DFT results

formula, space group, system, method, remark, result
Nb6 Ti2 Zr1, C2/m, "(100)-oriented surface, film thickness 9.6 Å", GGA-PBEsol, -, density of states within about 0.2 eV of the Fermi level 1.366 states/eV per atom
Cu3Al, P63/mmc, -, HSE12s, -, density of states within about 0.2 eV of the Fermi level 0.249 states/eV per atom
Ir2NiGe4, -, "(001) film, about 11 Å thick (on the ordered crystal's own axes), with Ru for the outermost Ir", r2SCAN meta-GGA, -, density of states within about 0.2 eV of the Fermi level 0.582 states/eV per atom
Ta5Mo, C2/m, "(100) surface, 19.6 Å film", r2SCAN meta-GGA, -, density of states within about 0.2 eV of the Fermi level 0.906 states/eV per atom
HfZrSn, P4/nmm, "(100) surface, 10.2 Å film", GGA-PBEsol, -, density of states within about 0.2 eV of the Fermi level 1.191 states/eV per atom
Sr2LaTe3, -, "(11-20) film, about 9 Å thick ({110} on the underlying cubic axes), with Ca for the outermost Sr", vdW-DF-cx, -, density of states within about 0.2 eV of the Fermi level 0.347 states/eV per atom
FePt2Au, -, "(11-20) film, about 8 Å thick", GGA-PBEsol, -, density of states within about 0.2 eV of the Fermi level 0.746 states/eV per atom; spin polarisation near the Fermi level -39.26 %; largest spin moment on one atom 3.131 μB
ScPt2Si, Cmcm, -, mBEEF, -, density of states within about 0.2 eV of the Fermi level 0.261 states/eV per atom
B2 La1 N1 Rh2, I4/mmm, -, r²SCAN-L, -, density of states within about 0.2 eV of the Fermi level 0.173 states/eV per atom
RuRh3, P63/mmc, "(10-10) surface, 9.3 Å film", GGA-PBEsol, doubtful, density of states within about 0.2 eV of the Fermi level 1.710 states/eV per atom
Fe1 Ni6 Pd2, C2/m, "(100)-oriented surface, film thickness 10.2 Å", HSE06 hybrid DFT, "doubtful: the run may have ended in a false, metastable or unconverged electronic or spin state", density of states within about 0.2 eV of the Fermi level 0.276 states/eV per atom; spin polarisation near the Fermi level -21.85 %; largest spin moment on one atom 3.549 μB
Nb3Mo2Ru, Cmmm, "(010) surface, 13.5 Å film", r2SCAN meta-GGA, doubtful, density of states within about 0.2 eV of the Fermi level 0.656 states/eV per atom
Ba2CuZn, Amm2, "(110) surface, 9.8 Å film", HSE06 hybrid DFT, -, density of states within about 0.2 eV of the Fermi level 0.761 states/eV per atom
Ag3 Pt1, -, "(010)-oriented slab, parent-cubic {110} orientation, with a thickness of about 8 Å", DFT-LDA, doubtful, density of states within about 0.2 eV of the Fermi level 0.292 states/eV per atom
Pt1 Rh2, Pnma, "(100)-oriented surface, film thickness 10.8 Å", r²SCAN+SOC, -, density of states within about 0.2 eV of the Fermi level 1.589 states/eV per atom
Sc2ZnN, Cmcm, "(001) surface, 4.4 Å film", r2SCAN meta-GGA, -, density of states within about 0.2 eV of the Fermi level 0.903 states/eV per atom
Ag2 Br6 Rh1, P-31m, "two-dimensional (2D) nanosheet, 1 ML", GGA-PBEsol, -, density of states within about 0.2 eV of the Fermi level 1.212 states/eV per atom
Hf1 Si1 Ta1, P4/nmm, "(100)-oriented surface, film thickness 7.6 Å", r2SCAN meta-GGA, -, density of states within about 0.2 eV of the Fermi level 0.974 states/eV per atom
Ni3 Ru5, P-6m2, "(11-20)-oriented surface, film thickness 5.3 Å", r²SCAN+rVV10, -, density of states within about 0.2 eV of the Fermi level 1.585 states/eV per atom
C2 Ti1 V2, -, "(11-20)-oriented slab, around 7 Å in thickness, indices relative to the ordered structure's axes, outermost Ti exchanged for Mo", HSE06 hybrid DFT, -, density of states within about 0.2 eV of the Fermi level 0.314 states/eV per atom; spin polarisation near the Fermi level 15.08 %; largest spin moment on one atom 1.112 μB
Hf1 Si2 Ti2, P4/mbm, "(101)-oriented surface, film thickness 7.5 Å", r²SCAN+SOC, -, density of states within about 0.2 eV of the Fermi level 0.854 states/eV per atom
Ge2 La1 Ni1 Zn1, I-4m2, "(100)-oriented surface, film thickness 8.3 Å", GGA-PBEsol, -, density of states within about 0.2 eV of the Fermi level 0.585 states/eV per atom
Ag4 Au5, I4/mmm, -, GGA-PBEsol, -, density of states within about 0.2 eV of the Fermi level 0.266 states/eV per atom
Co1 Ga2 Ir1, P4/mmm, -, r2SCAN meta-GGA, -, density of states within about 0.2 eV of the Fermi level 0.285 states/eV per atom; mean Fermi velocity 6.061 10⁵ m/s; spin polarisation near the Fermi level 23.24 %; largest spin moment on one atom 0.823 μB
Mg1 Rh2 Ta1, I4/mmm, "(100)-oriented surface, film thickness 4.2 Å", HSE06 hybrid DFT, -, density of states within about 0.2 eV of the Fermi level 0.613 states/eV per atom
Al3 Fe1 Ti2, P63/mmc, "(10-10)-oriented surface, film thickness 4.4 Å", PBEsol+SOC, -, "density of states within about 0.2 eV of the Fermi level 0.906 states/eV per atom; largest spin moment on one atom 0.488 μB; largest orbital moment on one atom, in size 0.016 μB"
Pd1 Te4 V1, Cm, "two-dimensional (2D) nanosheet, 1 ML", GGA-PBEsol, -, density of states within about 0.2 eV of the Fermi level 0.830 states/eV per atom; largest spin moment on one atom 0.000 μB
Cr1 Mo8 W2, C2/m, "(100)-oriented surface, film thickness 7.6 Å", r2SCAN meta-GGA, -, density of states within about 0.2 eV of the Fermi level 0.881 states/eV per atom
Ba1 Cu2 Ga5, Immm, "(010)-oriented surface, film thickness 17.7 Å", optPBE-vdW, -, density of states within about 0.2 eV of the Fermi level 0.347 states/eV per atom
Au1 Pt1, Cmmm, "(100)-oriented surface, film thickness 8.3 Å", EV93, doubtful, density of states within about 0.2 eV of the Fermi level 0.943 states/eV per atom
Al2 Ni1 Ta1, -, "(110)-oriented slab, thickness: approx. 8 Å, indexing: ordered cell", HSE06 hybrid DFT, -, density of states within about 0.2 eV of the Fermi level 0.384 states/eV per atom
B27 TiSi, -, "(110)-oriented surface, film thickness 9.5 Å", r2SCAN meta-GGA, -, density of states within about 0.2 eV of the Fermi level 0.496 states/eV per atom